HSE06 on r²SCAN geometries predicts that an extra Mg atom in amorphous SiO2 of low density (charge +2, mean over cells) (remark: not checked against measurements; the glass is a bond-switching model) has an energy barrier to migrate 10 Å from the most stable site of 1.17 eV.
r²SCAN+rVV10 on r²SCAN geometries predicts that an extra Mo atom in amorphous GeO2 (charge +1, mean over cells) (remark: not checked against measurements; a learned potential made the glass; charge or spin leaves the guest in some cells; a lower path may be missing) has an energy barrier to migrate 10 Å from the most stable site of 4.92 eV.
PBEsol on r²SCAN geometries predicts that an interstitial Ca atom in a-SiC:H with 42% H (charge: 0, configurational average over supercells) (remark: not checked against measurements; the glass is a bond-switching model; a lower path may be missing) has an energy barrier to migrate 10 Å from the most stable site of 2.53 eV.
HSE06 on r²SCAN geometries predicts that an extra La atom in amorphous SiBCN with 8% H (charge +1, mean over cells) (remark: not checked against measurements; the glass is a bond-switching model; the guest binds to a flaw of the glass in some cells; a lower path may be missing) has an energy barrier to migrate 10 Å from the most stable site of 3.42 eV.
DD-PBE0 on r²SCAN geometries predicts that interstitially incorporated Al in amorphous Y$_2$Si$_2$O$_7$ (charge: +3, configurational average over supercells) (remark: not checked against measurements; a learned potential made the glass; a lower path may be missing) has an energy barrier to migrate 10 Å from the most stable site of 4.55 eV.
r²SCAN+rVV10 on r²SCAN geometries gives interstitially incorporated Be in amorphous Si$_3$N$_4$ (charge: 0, configurational average over supercells) (remark: not checked against measurements; a learned potential made the glass; the guest binds to a flaw of the glass in some cells; a lower path may be missing) an energy barrier to migrate 10 Å from the most stable site of 3.19 eV.
HSE06 on r²SCAN geometries gives interstitially incorporated Ba in amorphous Si$_3$N$_4$ (charge: 0, configurational average over supercells) (remark: not checked against measurements; a learned potential made the glass; the guest binds to a flaw of the glass in some cells; a lower path may be missing) an energy barrier to migrate 10 Å from the most stable site of 7.90 eV.
r²SCAN gives interstitially incorporated Al in amorphous Zr$_2$Al$_2$O$_7$ (charge: +3, configurational average over supercells) (remark: not checked against measurements; a learned potential made the glass) an energy barrier to migrate 10 Å from the most stable site of 3.66 eV.
r²SCAN+rVV10 on r²SCAN geometries gives Mg dissolved interstitially in amorphous silicon nitride SiN:H with 20% H (charge: 0, configurational average over supercells) (remark: not checked against measurements; the glass is a bond-switching model; the guest binds to a flaw of the glass in some cells; a lower path may be missing) an energy barrier to migrate 10 Å from the most stable site of 3.00 eV.
r²SCAN+rVV10 on r²SCAN geometries predicts that interstitially incorporated Rh in amorphous HfO$_2$ (charge: 0, configurational average over supercells) (remark: not checked against measurements; a learned potential made the glass) has an energy barrier to migrate 10 Å from the most stable site of 2.43 eV.
HSE06 on r²SCAN geometries predicts that interstitially incorporated Mo in amorphous GeSe$_2$ (charge: 0, configurational average over supercells) (remark: not checked against measurements; a learned potential made the glass; an electronic state is unsure; the guest binds to a flaw of the glass in some cells; a lower path may be missing; a saddle is unconfirmed) has an energy barrier to migrate 10 Å from the most stable site of 3.70 eV.
r²SCAN predicts that Sb dissolved interstitially in amorphous silicon nitride SiN:H with 20% H (charge: 0, configurational average over supercells) (remark: not checked against measurements; the glass is a bond-switching model; a lower path may be missing) has an energy barrier to migrate 10 Å from the most stable site of 3.97 eV.
HSE06 on r²SCAN geometries predicts that a single added Ru atom in borophosphosilicate glass of composition B:P:Si = 3:2:14 (charge: +1, configurational average over supercells) (remark: not checked against measurements; the glass is a bond-switching model) has an energy barrier to migrate 10 Å from the most stable site of 1.42 eV.
r²SCAN gives an Zn-atom interstitial in amorphous SiCN:H film material with hydrogen concentration of 21 at.% (charge: 0, configurational average over supercells) (remark: not checked against measurements; the glass is a bond-switching model; the guest binds to a flaw of the glass in some cells; may be too low, as a lower state was found; an electronic state is unsure; a lower path may be missing) an energy barrier to migrate 10 Å from the most stable site of 3.16 eV.
r²SCAN gives an interstitial Zn solute atom in organically modified silicate glass (SiCOH) with two methyl groups to every three Si (charge: 0, configurational average over supercells) (remark: not checked against measurements; the glass is a bond-switching model; a lower path may be missing) an energy barrier to migrate 10 Å from the most stable site of 1.06 eV.
r²SCAN+rVV10 on r²SCAN geometries gives an Tl-atom interstitial in amorphous SiCN:H film material with hydrogen concentration of 39 at.% (charge: +1, configurational average over supercells) (remark: not checked against measurements; the glass is a bond-switching model) an energy barrier to migrate 10 Å from the most stable site of 1.03 eV.